At the r2SCAN level, the (100) facet of Pb$_{2}$AuI$_{7}$ (P-1, No. 2) (4.3 Å thick layer) shows an IP of 6.3 eV.
According to HSE06, Sr$_{2}$TiRuO$_{6}$ (P4/mmm, No. 123) (remark: doubtful: a missing or small moment may come from starting with too little spin, or none) has a theoretical band gap of 0.0 eV.
According to vdW-DF-cx, the (101) facet of Co$_{2}$Cu$_{5}$ (I4/mmm, No. 139) (10.0 Å thick layer) (remark: doubtful: it includes the strain energy of another functional's geometry) has a surface energy σ of 2.6 J/m^2.
According to PBEsol, the (010) surface of Cu7Zn2Ga2 (Imm2) (5.4 Å film) has a workfunction of 4.5 eV.
At the LDA level, the (110) facet of FeZn$_{2}$ (I4/mmm, No. 139) (3.6 Å thick layer) shows a workfunction of 3.7 eV.
At the r2SCAN level, Y$_{3}$Ag$_{2}$Al (P4/mmm, No. 123) shows a DOS near E$_{F}$ (about ±0.4 eV) of 0.621 states/eV per atom.
At the HSE06 level, the (010) surface of Ba2SeTe (Pmmn) (10.2 Å film) shows a theoretical band gap of 2.4 eV.
At the LDA level, Cu$_{2}$RhI$_{6}$ (R-3, No. 148) shows a cell volume per atom of 27 Å³ per atom.
According to r2SCAN, Hg replacing Al (Hg$_{\mathrm{Al}}$) (site 2 of 2) in ordered Sc$_{0.4}$Ga$_{0.2}$Al$_{0.4}$N (R3m, No. 160) (on 1 of 8 sublattice sites) has a total spin magnetic moment of the cell of 1 μB and a largest local spin magnetic moment μ$_{spin}$ of 0.155 μB.
According to HSE06, Mg$_{3}$HfTiMnN$_{6}$ (C2, No. 5) (remark: doubtful) has a m$_{e}$* of 0.44 m0.
According to r2SCAN, the (001) surface of Ta2Nb2Ru (I4/mmm) (16.3 Å film) has a surface energy σ of 3.3 J/m^2.
At the SCAN+rVV10 level, CeHg$_{3}$ (P6$_{3}$/mmc, No. 194) shows a net spin moment of 0.3 μB/atom.